{"compound": "Cd3Zn2S3TeSe", "space_group": "#1", "method": "PET-OMAD-S (machine-learned potential)", "ΔH_f [eV/atom]": -0.60}
{"compound": "WSnTe2Se2", "space_group": "#2", "method": "r2SCAN meta-GGA", "ΔH_f [eV/atom]": -0.18}
{"compound": "InGaAlAs3", "space_group": "Pm", "method": "r2SCAN meta-GGA", "ΔH_f [eV/atom]": -0.47}
{"compound": "Sb2Se3", "space_group": "#62", "system": "freestanding sheet, 1 layer", "method": "BLYP+D3", "ΔH_f [eV/atom]": -0.14}
{"compound": "AgGaSbCl", "space_group": "R3m", "method": "SevenNet-0 (machine-learned potential)", "ΔH_f [eV/atom]": -0.34}
{"compound": "Zn3O2S", "space_group": "#44", "method": "PBE+D3(BJ)", "ΔH_f [eV/atom]": -1.21}
{"compound": "CdHgSSe", "space_group": "#160", "method": "PET-OMat-S (machine-learned potential)", "ΔH_f [eV/atom]": -0.38}
{"compound": "GaInO3", "space_group": "R-3", "method": "WC", "remark": "doubtful: it includes the strain energy of another functional's geometry", "ΔH_f [eV/atom]": -1.75}
{"compound": "CsRbNaScF6", "space_group": "#216", "method": "DFT (PBEsol)", "ΔH_f [eV/atom]": -3.34}
{"compound": "Pd3IrCo12", "space_group": "#187", "method": "DFT (PBEsol)", "ΔH_f [eV/atom]": 0.10}
{"compound": "NiAs-type SnCu", "method": "DFT (PBEsol)", "ΔH_f [eV/atom]": -0.07}
{"compound": "Bi5SbTe9", "space_group": "#8", "system": "freestanding sheet, 1 layer", "method": "PBE+D3(BJ)", "ΔH_f [eV/atom]": -0.12}
{"compound": "Ga8TeSSe6", "space_group": "#8", "method": "PBE+D3(BJ)", "ΔH_f [eV/atom]": -0.53}
{"compound": "Ge5Si", "space_group": "Imm2", "method": "PW91", "remark": "doubtful: it includes the strain energy of another functional's geometry", "ΔH_f [eV/atom]": 0.03}
{"compound": "PtGe2", "space_group": "Pnnm", "method": "optB86b-vdW", "remark": "doubtful: it includes the strain energy of another functional's geometry", "ΔH_f [eV/atom]": -0.35}
{"compound": "W3Mo", "space_group": "Cmmm", "method": "DFT-LDA", "ΔH_f [eV/atom]": 0.00}